DFT results

Task: estimate the HISS result for N vacancy close to the GaN(1-100)/Si3N4 interface (1.6 Å from the interface 2 plane, in GaN, coordinated to 4 Ga) (remark: one site in one model; a metastable level in HSE06; not converged with the cell's size; the same calculation in HSE06 missed its lab check).
Answer: transition level above valence band of GaN (+3/+2) 1.24 eV

Task: estimate the HISS result for interstitial O near the interface of SiO2 on the polar faces of GaN (0.2 Å into the GaN from interface 1, the Ga face, (0001), of GaN against SiO2, bonded to 2 Ga + 1 N at charge +2, bonded to 3 Ga at charge -2) (remark: one site in one model; the same calculation in HSE06 missed its lab check).
Answer: transition level above valence band of GaN (+1/0) 0.98 eV and transition level above valence band of GaN (0/-2) 2.78 eV